{"formula": "low-cristobalite SiO2(101) (single-silanol coverage: 4.9 nm⁻²)", "case": "band of the antisymmetric Hf-N stretch of N bonded to two C and Hf (mixed with the rock of CH3 bonded to N; symmetric N-C stretch of CH3 bonded to N; one mode per cell) at the reacting site after the step Mg-O-H* + Hf(NMe2)4 → Mg-O-Hf(NMe2)3* + HNMe2 (earlier: MgCp2 binds at O-H and loses Cp as CpH, then H2O replaces the grafted group's Cp with OH, releasing CpH), cell covering 1.6 square nanometres", "xc": "rev-vdW-DF2", "remark": "not checked against measurements; the product may have lower forms", "infrared intensity (per cell, field normal to the surface) [km/mol]": 3.0}
{"formula": "interstitially incorporated H close to where the SiO2 film meets the Si(001) substrate in model 2", "case": "1.2 Å into the Si from interface 1, bonded to 2 Si at charge +1, bonded to 1 O at charge -1", "xc": "HSE", "remark": "one site in one model; the H stays a proton, with its electrons on the stack's own atoms; this method missed its lab check", "transition level above valence band of Si (0/-1) [eV]": 0.83, "transition level below conduction band of Si (0/-1) [eV]": 0.30, "transition level above valence band of amorphous SiO2 (0/-1) [eV]": 4.59, "transition level below conduction band of amorphous SiO2 (0/-1) [eV]": 2.88}
{"formula": "regular Si-O bond near the interface of Al2O3 on Si(001)", "case": "0.0 Å into the Si from interface 1, the upper (001) face of Si against Al2O3, total charge 0, reaction: Si-O + HF → Si-F + H-O", "xc": "HSE06 + transition-state theory with a kT/h prefactor", "remark": "one path at one site in one model; not checked against measurements", "log10 of the zero-point-corrected forward rate per second (at 125 °C)": -16.5, "log10 of the zero-point-corrected forward rate per second (at 400 °C)": -4.3, "log10 of the zero-point-corrected reverse rate per second (at 125 °C)": 1.2, "log10 of the zero-point-corrected reverse rate per second (at 400 °C)": 6.2}
{"formula": "zinc-blende indium(III) phosphide", "case": "K_In defect, 1×10²⁰ cm⁻³ defects in the -2 charge state, K displaced from the lattice site on relaxation, without phonon–carrier scattering", "xc": "r2SCAN + T-matrix and Boltzmann transport", "remark": "this method missed its lab check on dopants that give free carriers; the defect's scattering is probably a little low", "lattice thermal conductivity at 300 K (free paths limited by boundaries to 20 nm) [W/(m K)]": 3.19, "lattice thermal conductivity at 300 K (free paths limited by boundaries to 100 nm) [W/(m K)]": 5.73, "lattice thermal conductivity at 300 K (free paths limited by boundaries to 1000 nm) [W/(m K)]": 9.06}
{"formula": "bixbyite indium(III) oxide", "sg": "Ia-3, No. 206", "case": "N_O-N_O pair, charge +1, C2 symmetry, local vibrational mode: the only one, mainly a stretch of N-N", "xc": "r²SCAN", "remark": "its lab check passed, but had no case like this", "isotope shift of the harmonic wavenumber (¹⁵N in place of ¹⁴N at both of the defect's N) [cm-1]": -33.6}
{"formula": "Ru_Si substitutional defect at the coincidence-site interface of tetragonal-phase MoSi2(110) and Ti-terminated TiN(111)", "case": "one solute atom per 0.71 nm², with TiN strained 0.9% and 0.6% to fit a 4:9 surface-cell match at 0.1° rotation", "xc": "r²SCAN", "remark": "not checked against measurements; an idealized interface, with no sites tried inside the TiN; may not be fully relaxed; the conductor would break within itself first", "free-surface segregation energy from a substitutional site in bulk MoSi2 (negative if bound) (solute on the TiN fracture surface) [eV]": -2.20}
{"formula": "amorphous In-Ga-Zn-O (In:Ga:Zn = 10:1:1)", "case": "O atom (bonded to 3 In at 2.06 to 2.14 Å), quenched structure 7, no defects", "xc": "r²SCAN", "remark": "such values missed their lab check; a learned potential made the glass", "quadrupole coupling C_Q of ¹⁷O [MHz]": -3.84, "field-gradient asymmetry η": 0.88}
{"formula": "amorphous As2Se3", "case": "one CH4 molecule, at one cell's lowest site, centred 2.97 Å from the nearest atom of the undisturbed glass, closest contact H to Se 2.78 Å", "xc": "PBE0-D3(BJ) on r2SCAN+rVV10 geometries", "remark": "not checked against measurements; a learned potential made the glass", "solution energy (from the free gas, negative if bound) [eV]": -0.23}
{"formula": "a shorted capacitor of tetragonal (P4mm) BaTiO3 (001) on SrO-ended SrRuO3(001) and under SrO-ended SrMoO3(001)", "case": "17 cation planes thick, ending in TiO2, cubic perovskite SrRuO3 and cubic perovskite SrMoO3 strained to fit the film, abrupt single-domain model, polarized away from the top interface, reached by spontaneous reversal from the opposite polarity, planes counted from the interface that the polarization points away from", "xc": "r2SCAN+rVV10", "remark": "not checked against measurements", "mean cation Bader charge in cation plane 7 [e]": 2.29, "mean cation Bader charge in cation plane 8 [e]": 1.56, "mean cation Bader charge in cation plane 9 [e]": 2.29, "mean cation Bader charge in cation plane 10 [e]": 1.56, "mean cation Bader charge in cation plane 11 [e]": 2.29, "mean cation Bader charge in cation plane 12 [e]": 1.56}
{"formula": "low-density a-InGaZnO4 model with ρ = 5.24 g·cm⁻³", "case": "O atom (bonded to 2 Ga and 1 Zn; 2.90 Å from the defect) at an O vacancy (charge 0; the missing O was bonded to 2 Ga and 1 Zn; nearest metals Ga at 1.3 Å, Ga at 1.5 Å, Zn at 3.1 Å, Ga at 3.9 Å and In at 3.9 Å)", "xc": "LAK on r2SCAN geometries", "remark": "such values missed their lab check; a learned potential made the glass", "quadrupole coupling C_Q of ¹⁷O [MHz]": 3.89}
{"formula": "bare Al(111) facet", "case": "reaction AlMe3 → AlMe2* + Me* (dissociative adsorption), cell cross-section 1.10 nm² parallel to the surface", "xc": "transition-state theory on r2SCAN+rVV10", "remark": "this method missed its lab check on barriers", "log10 of the rate constant of crossing the barrier in s⁻¹ (from the adsorbed state, 400 °C)": 10.7}
{"formula": "tantalum hemicarbide (Ta2C)", "sg": "P-3m1, No. 164", "case": "oxygen interstitial migration, fastest direction, in the (001) plane, at 1 bar O2, assuming a dilute solution and no compound formation", "xc": "r2SCAN + harmonic transition-state theory", "remark": "not checked against measurements; one saddle of the network is mostly a move of host atoms, with an assumed prefactor; beyond the dilute limit, so only a formal value", "log10 of the permeability in atoms/(m s) (100 °C)": 23.3, "log10 of the permeability in atoms/(m s) (400 °C)": 20.7, "log10 of the permeability in atoms/(m s) (800 °C)": 19.6}
{"formula": "reaction SiH4* + Cl* → SiH3* + HCl* on Ru/Si-terminated CsCl-type RuSi(110) precovered with 7.2 Cl per nm²", "case": "0.97 nm² of surface per periodic cell", "xc": "rev-vdW-DF2", "remark": "this method missed its lab check on clean surfaces' barriers; the surface itself rearranges; the layer rearranges into a higher form than its reference, and a lower one may exist", "activation barrier from the separately adsorbed reactants [eV]": 0.77}
{"formula": "hydroxylated monoclinic ZrO2(001), with 7.5 bridging OH per nm²", "case": "N atom (in C8H24N4Ta; bonded to 2 C and Ta; one of 2 alike) of the adsorbed product of the step O-H* + Ta(NMe2)5 → O-Ta(NMe2)4* + HNMe2, coverage 0.93 per nm²", "xc": "HSE06 ΔSCF on r2SCAN+rVV10 geometries", "remark": "its lab check passed, but had no case like this; the product may have lower forms", "core-level N 1s binding energy (from the vacuum level of the adsorbate-free surface, calibrated to one measured line) [eV]": 402.82}
{"formula": "tantalum disilicide (TaSi2)", "sg": "P6222, No. 180", "case": "carbon interstitial migration, along the slowest direction, in the (001) plane", "xc": "r2SCAN + harmonic transition-state theory", "remark": "not checked against measurements; most of the impurity would be trapped at vacancies, so a measured diffusivity would be lower", "log10 of the diffusivity in m²/s (100 °C)": -17.1, "log10 of the diffusivity in m²/s (400 °C)": -12.2, "log10 of the diffusivity in m²/s (800 °C)": -9.9, "activation energy of diffusion (Arrhenius slope at 400 °C) [eV]": 0.83, "log10 of the diffusion prefactor D0 in m²/s (400 °C)": -6.0}
{"formula": "molybdenum phosphide (MoP)", "sg": "P-6m2, No. 187", "case": "Y_Mo defect, rich limits from the elemental reference phases or the onset of spontaneous vacancy formation, neglecting secondary compound phases", "xc": "PBEsol on r2SCAN geometries", "remark": "not checked against measurements", "solution energy (Mo-rich, Y from bulk Y) [eV]": 0.59, "solution energy (P-rich, Y from bulk Y) [eV]": -0.93}
{"formula": "Pb-doped ZnO (P63mc, 2.78% of Zn sites substituted, 1.2×10²¹ cm⁻³)", "case": "without spin-orbit coupling, periodic arrangement of neutral dopant atoms, undoped bulk r2SCAN cell dimensions", "xc": "LAK on r2SCAN geometries", "remark": "not checked against measurements", "band velocity relative to the undoped band's (corrected for the array's band folding, conduction band, at the level that one electron per dopant would reach)": 0.93, "spectral weight kept by the unfolded band (conduction band, at the level that one electron per dopant would reach) [%]": 81, "share of the band on Pb (conduction band, at the level that one electron per dopant would reach) [%]": 3.3, "share of the band on the replaced atom before doping (conduction band, at the level that one electron per dopant would reach) [%]": 1.2}
{"formula": "HfZrO4", "sg": "Pc", "case": "Al on Zr's site next to Sc on Hf's site, polar orthorhombic phase, Hf and Zr in alternate (001) planes, charge -1, spin 1/2, about C1 symmetry, nucleus: Sc with 7 O at 2.04 to 2.41 Å, part of the defect, 2.41 Å from the atom with the most spin", "xc": "HSE", "remark": "this charge is never the stable one", "net spin on the atom (in its Voronoi cell) [electrons]": -0.005, "net s spin on the atom (in its PAW sphere) [electrons]": -0.001, "net p spin on the atom (in its PAW sphere) [electrons]": -0.001, "net d spin on the atom (in its PAW sphere) [electrons]": -0.005}
{"formula": "one In atom adsorbed on clean p(2×2)-reconstructed Ge(100) with asymmetric dimers", "xc": "GGA-PBEsol", "remark": "the same calculation in r2SCAN+rVV10 missed its lab check on barriers; the search for paths was incomplete", "hopping diffusion barrier in the easiest direction [eV]": 0.165, "hopping diffusion barrier in the second easiest direction [eV]": 0.240}
{"formula": "Ta(NMe2)5 adsorbed on fluorinated β-Ga2O3(010), with 2.9 terminal F and 8.7 bridging F per nm²", "case": "adsorbed without dissociation, 0.73/nm²", "xc": "rev-vdW-DF2//r2SCAN+rVV10", "remark": "not checked against measurements; partly dissociated, with a bond stretched by over 18%; the surface is metastable, as it has a lower form; a bond of the surface opens", "adsorption energy (negative if bound) [eV]": -2.41}
{"formula": "As dangling bond (backed by two Ga and one Al) with added NH2 near the interface of Al2O3 on As-terminated GaAs(001)", "case": "GaAs side of interface 2 with Al2O3 (lower GaAs(001) face, As-terminated), distance 1.0 Å", "xc": "r²SCAN", "remark": "one site in one model; the passivant also bonds to other atoms; this method missed its lab check", "N-H bond length (charge state 0) [Å]": 1.018, "harmonic N-H stretch wavenumber (charge state 0) [cm-1]": 3450, "anharmonic N-H stretch wavenumber (charge state 0) [cm-1]": 3294, "harmonic N-D stretch wavenumber (charge state 0) [cm-1]": 2521, "anharmonic N-D stretch wavenumber (charge state 0) [cm-1]": 2438}
{"formula": "SiH2Cl2 adsorbed on OH-terminated Si(111), with one OH on each top Si atom", "case": "adsorbed without dissociation, 0.87/nm²", "xc": "r2SCAN+rVV10", "remark": "an idealized termination", "net Bader charge on the adsorbate [e]": 0.00, "vacuum level shift on adsorption [eV]": 0.43}
{"formula": "perovskite CaTiO3 with 4 Nd for Ca and 4 Al for Ti in 8 formula units", "case": "one quasi-random cell, stress-free, space group P1, pseudocubic axes a ≤ b ≤ c", "xc": "GGA-PBEsol", "remark": "the same calculation in PBEsol on the r2SCAN+rVV10 structure missed its lab check", "optical permittivity along a": 5.16, "optical permittivity along b": 5.18, "optical permittivity along c": 5.25}
{"formula": "carbon (C)", "sg": "Fd-3m, No. 227", "case": "S_C-H_i pair, charge 0, spin 1/2, about Cs symmetry, nucleus: S with 1 H at 1.28 Å and 4 C at 1.71 to 1.78 Å, part of the defect and with the most spin", "xc": "r2SCAN on HSE06 geometries", "quadrupole coupling eQVzz/h of ³³S [MHz]": -8.98, "net spin on the atom (in its Voronoi cell) [electrons]": 0.303}